Q: What does rev-vdW-DF2 give for the band of the O-H stretch of weakly hydrogen-bonded OH bonded to Si (the higher in wavenumber of 2 such; one mode per cell) at the reacting site before the step O-HfBr3* + H → O-HfBr2* + HBr (earlier: HfBr4 binds at O-H and loses Br as HBr) on α-cristobalite SiO2(101) with 4.9 single silanols per nm² (1.6 nm² cell) (remark: not checked against measurements)?
A: The absolute IR intensity A per cell (E-field perpendicular to the surface) is 93 km/mol.

Task: estimate the PBEsol result for the band of the twist of NH2 bonded to two Hf (mixed with the wag of NH2 bonded to two Hf; one mode per cell) at the reacting site after the step N-H* + HfCl4 → N-HfCl3* + HCl on m-HfO2(001), aminated, with bridging NH2 and bridging OH densities of 3.8 and 3.8 per nm² respectively (1.1 nm² per periodic cell) (remark: not checked against measurements; the product may have lower forms).
Answer: absolute IR intensity A per cell (E-field perpendicular to the surface) 2.2 km/mol

Task: estimate the r²SCAN+rVV10 result for the band of the C-C stretch of CH bonded to two C and Hf (mixed with the bend of CH bonded to two C and Hf; C-C stretch of CH3 bonded to C; the 4th highest in wavenumber of 4 such; one mode per cell) at the reacting site after the step O-H* + Hf(MeCp)2Me(OMe) → O-Hf(MeCp)2(OMe)* + CH4 on (0001)-oriented α-Al2O3 with a hydroxylated surface (15.3 bridging OH sites/nm²) (1.4 nm² per periodic cell) (remark: not checked against measurements; the product may have lower forms).
Answer: absolute IR intensity A per cell (E-field perpendicular to the surface) 0.1 km/mol

Q: What does PBEsol give for the band of the S-C stretch of CH2 bonded to C and S (one mode per cell) at the reacting site after the step EtSH → SEt* + H* (EtSH dissociates at a bond to H) on clean Mo(110) surface (1.1 nm² per periodic cell) (remark: not checked against measurements; the product may have lower forms)?
A: The absolute IR intensity A per cell (E-field perpendicular to the surface) is 1.3 km/mol.

Task: estimate the r²SCAN+rVV10 result for the band of the Si-H stretch of SiH bonded to three Ru (one mode per cell) at the reacting site after the step SiH3* → SiH2* + H* (earlier: SiH4 dissociates at its bond to H) on clean Ru(0001) surface (1.0 nm² per periodic cell) (remark: not checked against measurements; other bonds also changed, which the equation doesn't show; the product may have lower forms).
Answer: absolute IR intensity A per cell (E-field perpendicular to the surface) 40 km/mol

Q: What does r²SCAN+rVV10 give for the band of the bend of SiH bonded to three Si (4 modes per cell) at the reacting site after the step Si-H* + CoCp2 → Si-C5H5* + CoH(C5H5) on H-saturated Si(100)-2×1 (two H per dimer, one on each Si) (1.2 nm² per periodic cell) (remark: not checked against measurements; the product may have lower forms)?
A: The absolute IR intensity A per cell (E-field perpendicular to the surface) is 0.3 km/mol.

Q: What does rev-vdW-DF2 give for the band of the symmetric C-H stretch of CH2 bonded to C and Ir (one mode per cell) at the reacting site after the step Ru(EtCp)2 → C14H17Ru* + H* (Ru(EtCp)2 dissociates at a C-H bond of an ethyl's CH3) on clean Ir(111) surface (1.0 nm² per periodic cell) (remark: not checked against measurements; the product may have lower forms)?
A: The absolute IR intensity A per cell (E-field perpendicular to the surface) is 0.0 km/mol.

Task: estimate the rev-vdW-DF2 result for the band of the skeletal bend at CH bonded to two C and Ru (mixed with the antisymmetric Ru-C stretch of CH bonded to two C and Ru; 2 modes per cell) at the reacting site after the step RuCp2 → Ru(C5H5)* + C5H5* on clean Cu(111) surface (0.9 nm² per periodic cell) (remark: not checked against measurements; the product may have lower forms).
Answer: absolute IR intensity A per cell (E-field perpendicular to the surface) 0.1 km/mol

Q: What does PBEsol give for the band of the C-N stretch of NH bonded to C and two Co (one mode per cell) at the reacting site after the step aniline → NHPh* + H* (aniline dissociates at a bond to H) on clean Co(0001) surface (0.8 nm² per periodic cell) (remark: not checked against measurements; the product may have lower forms)?
A: The absolute IR intensity A per cell (E-field perpendicular to the surface) is 0.8 km/mol.

Task: estimate the PBEsol result for the band of the Ge-N stretch of N bonded to two C and Ge (one mode per cell) at the reacting site after the step SiMe3(NMe2) → SiMe3* + NMe2* on bare Ge(100), with buckled dimers (p(2×2)) (1.3 nm² cell) (remark: not checked against measurements; the product may have lower forms; rough, from few k-points).
Answer: sum of the two in-plane components of the infrared intensity per cell 42 km/mol

Task: estimate the PBEsol result for the band of the N-H stretch of hydrogen-bonded NH2 bonded to Si (the lower in wavenumber of 2 such; one mode per cell) at the reacting site after the step N-Hf(NH2)(NMe2)2* + NH3 → N-Hf(NH2)2(NMe2)* + HNMe2 (earlier: Hf(NMe2)4 binds at N-H and loses NMe2 as HNMe2, then NH3 replaces the grafted group's NMe2 with NH2, releasing HNMe2) on (0001) surface of β-Si3N4 bearing 6.0 NH2 and 6.0 NH per square nanometer (1.5 nm² per periodic cell) (remark: not checked against measurements; another conformer than in r2SCAN+rVV10; the product may have lower forms; rough, from few k-points).
Answer: sum of the two in-plane components of the infrared intensity per cell 340 km/mol

Q: What does rev-vdW-DF2 give for the band of the O-H stretch of hydrogen-bonded OH bonded to Ga and In (one mode per cell) at the reacting site before the step O-H* + O-SiH2(NHtBu)* → (O)2SiH2* + tBuNH2 (earlier: SiH2(NHtBu)2 binds at O-H and loses NHtBu as tBuNH2) on a-InGaZnO4 surface at a coverage of 6.9 OH/nm² (1.2 nm² per periodic cell) (remark: not checked against measurements; one small patch, and a learned potential made the glass)?
A: The absolute IR intensity A per cell (E-field perpendicular to the surface) is 170 km/mol.

Q: What does r²SCAN+rVV10 give for the band of the Co-C stretch of C bonded to Co, O and three Rh (mixed with the skeletal bend at Rh bonded to C, O and 9 Rh; the lower in wavenumber of 2 such; one mode per cell) at the reacting site after the step CoCp(CO)2 → Co(C5H5)(CO)* + CO* on clean Rh(111) surface (1.0 nm² per periodic cell) (remark: not checked against measurements; the product may have lower forms)?
A: The absolute IR intensity A per cell (E-field perpendicular to the surface) is 2.6 km/mol.